## AlV2C [P63/mmc], Pt_i
r2SCAN results
local magnetic moment on Pt: 0 Bohr magnetons
defect relaxation volume: 19.7 Å^3
minimum Pt-Al distance: 2.22 angstrom
minimum Pt-V distance: 2.73 angstrom